At the HSE06 level, the Ti2TaIr(110) surface in P4/mmm, tetragonal (6.5 Å film) shows a work function φ of 4.62 eV.
At the SCAN+rVV10 level, the Ti3Al7(110) surface in C2/m, monoclinic (11.2 Å film) shows a work function φ of 4.09 eV.
According to vdW-DF2, the (110) surface of Y3Ru2Ni in P4/mmm (9.5 Å film) has a work function φ of 3.17 eV.
According to HSE06, the Ta3Nb3Pt2(10-10) surface in R32, rhombohedral (4.2 Å film) has a work function φ of 3.89 eV.
According to LDA, the Sc2AgGa(110) surface in P4/mmm, tetragonal (11.7 Å film) has a work function φ of 3.99 eV.
According to r2SCAN, the Mn2Ge(001) surface in I4/mmm, tetragonal (18.4 Å film) (remark: doubtful) has a work function φ of 4.33 eV.
At the TM level, the NaCa3Bi2H(100) surface in Immm, orthorhombic (11.5 Å film) shows a work function φ of 3.36 eV.
According to HLE17, a (10-10) thin film of CsMo3Te3 (about 9 Å thick, with Rb for the outermost Cs) has a work function φ of 4.10 eV.